DFT results

According to PET-OMat-S (machine-learned potential), MgGeSb2 (Pna21) has a V/N of 32.6 A^3/atom.